Computed values

With DFT (PBEsol), we obtain for orthorhombic TiRuSi in Pnma, no. 62 (under biaxial strain of -3% in the (001) plane) a mean density of states in a window of roughly ±0.4 eV centred on EF of 0.557 states/eV per atom, a total energy per atom referenced to zero strain of 19.34 meV atom⁻¹ and an avg. in-plane stress (+ = tension) of -7.856 GPa.

With r2SCAN meta-GGA, we obtain for tetragonal Fe₅GaIn₂ in P4/mmm, no. 123 (under 10 GPa) a mean density of states in a window of roughly ±0.4 eV centred on EF of 0.643 states/eV per atom, a spin polarisation in the vicinity of the Fermi level of -51.09 % and a largest atomic spin magnetic moment of 2.897 μB.

With DFT (PBEsol), we obtain for Ag2NiSnS4 in I-4 a mean density of states in a window of roughly ±0.4 eV centred on EF of 0.586 states/eV per atom, a polycrystalline shear modulus in the Voigt-Reuss-Hill approximation of 11.57 GPa, an E_Hill of 32.89 GPa, a largest normal-mode wavenumber at the simulation cell's Brillouin-zone center of 323.5 cm⁻¹, a largest atomic spin magnetic moment of 0.670 μB and a Poisson's ratio (Voigt–Reuss–Hill average) of 0.422.

Calculations on Ru2Co11NiZn2 in I4/mmm (-2% biaxial strain in the (001) plane) with SOGGA11 yield a mean density of states in a window of roughly ±0.4 eV centred on EF of 1.636 states/eV per atom, a spin polarisation in the vicinity of the Fermi level of -19.68 % and a largest atomic spin magnetic moment of 1.156 μB.

With r2SCAN meta-GGA, we obtain for orthorhombic Ba₂Fe₁₃O₂₂ in Cmce, no. 64 a mean density of states in a window of roughly ±0.4 eV centred on EF of 0.244 states/eV per atom, a spin polarisation in the vicinity of the Fermi level of 4.51 % and a largest atomic spin magnetic moment of 4.027 μB.

With DFT (PBEsol), we obtain for orthorhombic Ti₇CoCu₈ in Pmm2, no. 25 (under uniaxial strain of +1.5% in the [001] direction) a mean density of states in a window of roughly ±0.4 eV centred on EF of 0.671 states/eV per atom, a total energy per atom referenced to zero strain of 0.829 meV atom⁻¹ and a uniaxial stress σ (positive in tension) of 1.406 GPa.

Calculations on tetragonal FeRuCu₂O₈ in I4̄, no. 82 (with the lattice vectors of FeRuAg₂O₈) with r2SCAN meta-GGA yield a mean density of states in a window of roughly ±0.4 eV centred on EF of 0.384 states/eV per atom, a spin polarisation in the vicinity of the Fermi level of 28.96 % and a largest atomic spin magnetic moment of 1.362 μB.

Calculations on tetragonal Sc₄NiIn₃ in P4/mmm, no. 123 (NSP calculation) with DFT-LDA yield a mean density of states in a window of roughly ±0.4 eV centred on EF of 0.798 states/eV per atom.